Formula, System, Method, Frequency below which phonons contribute 50% of κL [cm⁻¹], Frequency below which phonons contribute 90% of κL [cm⁻¹]
AlB2-type vanadium diboride, at a temperature of 600 K, DFT (r2SCAN), 159, 549